Simulation summary

Formula	System	Theory	Result
CH$_{3}$CHOH* on hfac-precovered Ru(0001) (1.3 hfac/nm²)	1.59 nm² cell, hfac: hexafluoroacetylacetonate	rev-vdW-DF2	smallest bond length between C of the adsorbate and Ru of the surface 2.15 Å; smallest bond length between O of the adsorbate and Ru of the surface 2.19 Å; maximum C-H bond length within the adsorbate 1.11 Å; adsorbate C–C bond length 1.51 Å; internal C-O bond length of the adsorbate 1.48 Å; internal O-H bond length of the adsorbate 0.99 Å
Ru(C6H6)(chd) adsorbed on Al/Ru-terminated RuAl(110)	chd: 1,3-cyclohexadiene	rev-vdW-DF2	smallest bond length between C of the adsorbate and Ru of the surface 2.33 Å; maximum Ru-C bond length within the adsorbate 2.33 Å; length of the longest C-C bond within the adsorbed species 1.54 Å